Computed values

1. orthorhombic Al$_3$CaNiSi in Cmcm, #63: PBE calculated band gap 0.00 eV